DFT results

Calculations on NiInSn [Ima2, orthorhombic] (in the unit cell of AgInSn) with PBEsol yield a lowest optical phonon at the zone centre (negative if imaginary) of 39.57 cm⁻¹. With r2SCAN, we obtain for La2Zr2O7 (lanthanum zirconate) [C2/m, monoclinic] a mean distance from Zr to its 4 nearest neighbours of 1.998 Å. Calculations on Ag2BiGaSe4 [I-4, tetragonal] with r2SCAN yield a lowest optical phonon at the zone centre (negative if imaginary) of 14.43 cm⁻¹, a mean electronic relative permittivity of 8.415 and a long-wavelength refractive index (mean over directions) of 2.901. With r2SCAN+D3(BJ), we obtain for CuAgS4O10 [P-1, triclinic] (remark: doubtful: it relaxed to a cell whose proportions differ from the given one's by over 8%) a shear modulus (Hill average) of 4.76 GPa, a Young's modulus (Hill average) of 13.05 GPa and a Poisson's ratio (Hill average) of 0.369. Calculations on IrCu3 [Pmmm] (on the lattice of IrRh3) with OFR2 yield a calculated band gap of 0.00 eV. With MN12-SX, we obtain for ZnWN2 [P63/mmc] (-2.25% biaxial strain in the (10-10) plane) a calculated band gap of 1.17 eV. Calculations on Cu2SiO3 [Cmc21, orthorhombic] with GW (G₀W₀@r2SCAN) yield a calculated smallest direct gap of 3.072 eV. Calculations on ordered Ba0.75Ca0.25Se [Cmmm, orthorhombic] with PBEsol0+SOC yield a calculated band gap of 3.13 eV. Calculations on NaLaSe2 [R-3m] with DSH yield a calculated band gap of 3.39 eV. With LDA, we obtain for CdAl4P4Se [R3m, rhombohedral] a hole mass (harmonic mean over directions) of 0.425 m_e. Calculations on Ag5Si [P-62m, hexagonal] with r2SCAN (remark: without LO-TO splitting) yield a highest zone-center phonon of 185 cm⁻¹. Calculations on BaPdAgCd [R3m, rhombohedral] with WC yield a volume of 26.1 Å³ per atom.